First-principles data

Task: estimate the B3LYP-D4/C-PCM with no outer waters result for aqueous [ReO2F3(HF)] (distorted octahedral, singlet).
Answer: shortest bond length from Re to F 1.875 Å, longest bond length from Re to F 1.913 Å, bond length from Re to HF 2.532 Å, shortest bond length from Re to oxo 1.673 Å and longest bond length from Re to oxo 1.691 Å